Calculated properties

bare β-Si3N4(0001), C atom (bonded to 2 H, C and Al, and to Si of the surface) of intact adsorbed AlEt3, coverage 0.67 per nm² by r²SCAN+rVV10 (remark: the surface is metastable, as it has a lower form; at best metastable, as a reacted form is lower) -> smallest bonded C–H distance 1.10 angstrom, largest bonded C–H distance 1.11 angstrom, d(C–C) 1.53 angstrom, C-Al bond distance 2.29 angstrom, C–Si bond length to the surface 1.90 angstrom, height h above the top non-H atom of the adsorbate-free slab 1.4 angstrom
clean InAs(110) slab, C atom (in C2H6Al; bonded to 3 H and Al; C-Al 1.98 Å) of the adsorbed product of the step AlMe3 → AlMe2* + Me*, coverage 0.64 per nm² by r²SCAN+rVV10 (remark: the product may have lower forms) -> smallest bonded C–H distance 1.09 angstrom, largest bonded C–H distance 1.10 angstrom, height h above the top non-H atom of the adsorbate-free slab 1.4 angstrom
bare TiN(100), C atom (in CH3AlCl; bonded to 3 H and Al) of the adsorbed product of the step AlMe2Cl → AlMeCl* + Me*, coverage 0.86 per nm² by r²SCAN+rVV10 (remark: the program warned about the relaxation's electronic state; the product may have lower forms) -> smallest bonded C–H distance 1.09 angstrom, largest bonded C–H distance 1.10 angstrom, C-Al bond distance 1.98 angstrom, height h above the top non-H atom of the adsorbate-free slab 2.8 angstrom
(001) facet of monoclinic-phase HfO2, fluorinated to 7.6 bridging F per nm², C atom (in C2H5O; bonded to 2 H, O and C) of reacted Si(OEt)4 (split into C6H15O3Si (on Hf and O) and C2H5O (on Hf)), coverage 0.95 per nm² by r²SCAN+rVV10 (remark: one of several forms of this termination; the surface is metastable, as it has a lower form; other products may be lower) -> smallest bonded C–H distance 1.09 angstrom, largest bonded C–H distance 1.10 angstrom, C-O bond distance 1.41 angstrom, d(C–C) 1.52 angstrom, height h above the top non-H atom of the adsorbate-free slab 1.9 angstrom
clean c-TaN(100) with a distorted structure, C atom (in C3H9Si; bonded to 3 H and Si; one of 3 alike) of reacted SiMe3(OMe) (split into C3H9Si (on N) and CH3O (on Ta)), coverage 0.65 per nm² by r²SCAN+rVV10 (remark: the thin slab distorts; the surface is metastable, as it has a lower form; other products may be lower) -> smallest bonded C–H distance 1.09 angstrom, largest bonded C–H distance 1.10 angstrom, C-Si bond distance 1.87 angstrom, height h above the top non-H atom of the adsorbate-free slab 2.7 angstrom
hydroxylated monoclinic ZrO2(-111) surface (4.5 bridging OH/nm²), C atom (bonded to 2 H and 2 C; one of 2 alike) of intact adsorbed BuPO3H2, coverage 0.75 per nm² by r²SCAN+rVV10 (remark: at best metastable, as a reacted form is lower) -> smallest bonded C–H distance 1.09 angstrom, largest bonded C–H distance 1.10 angstrom, smallest bond length d(C–C) 1.52 angstrom, longest C-C bond distance 1.53 angstrom, height h above the top non-H atom of the adsorbate-free slab 4.5 angstrom
clean α-Al2O3(0001) surface, C atom (bonded to 3 H and B, and to Al of the surface) of intact adsorbed BMe3, coverage 0.73 per nm² by r²SCAN+rVV10 -> smallest bonded C–H distance 1.09 angstrom, largest bonded C–H distance 1.12 angstrom, C-B bond distance 1.72 angstrom, C–Al bond length to the surface 2.13 angstrom, height h above the top non-H atom of the adsorbate-free slab 2.3 angstrom